r2SCAN meta-GGA run on LaScAl in P4/nmm finished: electron occupation of the 3p subshell per aluminum atom = 2.2, centre of gravity of the occupied Al 3p states with respect to the Fermi energy = -1.89 eV
r2SCAN meta-GGA run on cubic Hf1 O6 Rh1 Sr2 in Fm-3m, cubic finished: dNN(Rh–O) = 1.97 Å, dNN(Hf–O) = 2.04 Å, dNN(Sr–O) = 2.84 Å